First-principles data

compound  symmetry  system  functional  remark  result  expt.
IrCuAl2  -  (110) surface slab, about 8 Å thick, with Ta for the outermost Al  rSCAN  -  theoretical electronic band gap 0.0 eV  -
InGaPSb  P3m1  neutral Sb-on-P antisite, under -2.4% of biaxial strain in the (0001) plane (on the ordered crystal's own axes), 36-atom cell, from the pure elements  SevenNet-0 (machine-learned potential)  -  E_form 0.5 eV  -
trigonal YAl2Si2  No. 164  (11-20)-oriented surface, 4.2 Å film  DFT-PBEsol  -  mean nearest-neighbour (NN) spacing 2.549 Å; height difference between the highest and lowest nuclei in the film 2.458 Å; shortest interatomic distance 2.471 Å  -
Mo2SSe2Te  P3m1  Sb substituting for Se (site 1 of 2), 1 in 8  DFT-r2SCAN  -  theoretical max. energy gap near EF 0.335 eV; theoretical energy of the lowest unoccupied state relative to the highest occupied state 0.000 eV  -
NbWSe2Te2  P3m1  V substituting for W, 1 in 4  DFT-PBE  doubtful  DOS near EF (about ±0.4 eV) 0.582 states/eV per atom  -
SnGeO4  Cmmm  -  PBE0@PBE  -  theoretical Eg (direct) 3.492 eV  -
tetragonal Y3InP3N  No. 123  -  SevenNet-0 (machine-learned potential)  -  bulk modulus 91 GPa  -
MoSi2-type Au2Al  No. 139  (110)-oriented surface, 9.4 Å film  DFT (LDA)  -  vacuum work function 5.0 eV  -
monoclinic TiO  -  (100)-oriented surface, 14.1 Å film  DFT-PBEsol  -  vacuum work function 2.7 eV  TiO (phase not stated): work function = 4.7 eV (photoemission spectroscopy)
orthorhombic HfSnZr2O6S2  No. 42  Ti atom occupying a Zr lattice site (Ti_Zr), 1 in 4  DFT-PBEsol  doubtful  substitution energy 1.2 eV  -
trigonal Au3AgIn  No. 156  -  MACE-MPA-0 (machine-learned potential)  -  lowest ω_opt(Γ) (< 0 if imaginary) 43.86 cm⁻¹  -
BaNiS2  P4/nmm  -  DFT-PBEsol  -  DOS near EF (about ±0.2 eV) 0.503 states/eV per atom  -
orthorhombic ordered Hf0.75Ti0.25N  No. 47  Zr atom occupying a Hf lattice site (Zr_Hf) (site 1 of 2), 1 in 12  optB88-vdW  -  DOS near EF (about ±0.4 eV) 0.341 states/eV per atom  -
rhombohedral RuCuAl4  No. 166  neutral vacancy on the Cu sublattice (V_Cu), 24-atom cell  DFT-r2SCAN  -  DOS near EF (about ±0.4 eV) 0.374 states/eV per atom  -
HfZr3O8  P-42m  neutral Zr vacancy (site 1 of 2), 24-atom cell  DFT-PBEsol  -  total spin moment ms of the cell 4 μ_B; highest spin moment of any atom 0.612 μ_B  -
rock salt HfC  -  (001)-oriented surface, 11.4 Å film  DFT (LDA)  -  vacuum work function 4.5 eV  HfC (Fm-3m): work function = 3.4 eV
NbW2Mo3  C2/m  -  MACE-MPA-0 (machine-learned potential)  -  formation energy -0.1 eV per atom  -
tetragonal ordered Mg0.5Zn0.5O  No. 123  (110)-oriented surface, 8.6 Å film  PBEsol+U  doubtful: it includes the strain energy of another functional's geometry  surface energy 1.1 J/m^2  -
perovskite YTiO3  Pnma  (001) surface, 7.8 Å film  MACE-MPA-0 (machine-learned potential)  -  surface energy 1.0 J/m^2  -
rhombohedral ordered LiTa0.5Nb0.5O3  No. 146  W atom occupying a Nb lattice site (W_Nb), 1 in 4  DFT-PBE  -  total spin moment ms of the cell 1 μ_B; highest spin moment of any atom 0.602 μ_B  -
orthorhombic ordered In0.5Al0.5P  No. 31  (100)-oriented surface, 6.0 Å film  DFT-PBE  -  ionization potential (IP) 5.4 eV  -
tetragonal ordered Na0.5Li0.5ScTe2  No. 123  neutral vacancy on the Li sublattice (V_Li), 32-atom cell  DFT-PBE  -  mean radial displacement of the defect's first coordination shell (positive outward) 0.002 Å; maximum displacement of a host atom from its unrelaxed position 0.093 Å  -
monoclinic NaOH  -  (110)-oriented surface, 9.4 Å film  DFT (LDA)  -  theoretical Eg (direct) 2.866 eV  -
orthorhombic Ti2NbAl5  No. 25  neutral vacancy on the Al sublattice (V_Al) (site 3 of 5), under -3% of biaxial strain in the (100) plane ({100} on the underlying tetragonal axes), 32-atom cell  DFT-PBE  -  mean radial displacement of the defect's first coordination shell (positive outward) -0.031 Å; maximum displacement of a host atom from its unrelaxed position 0.071 Å  -